Computed values

Crystal  Space group  System  Functional  Remark  Surface energy [J/m2]
PdSe(210) surface  P42/mbc, #135  -  r2SCAN meta-GGA  -  0.72
NdMgAsO(103) surface  P4/nmm, #129  -  r²SCAN+rVV10  may be polar  1.12
Ca2ZnSi(100) surface  P21/m, #11  -  r2SCAN meta-GGA  -  0.53
Co3Si(10-10) surface  P63/mmc, #194  NSP calculation  DFT (PBEsol)  -  2.50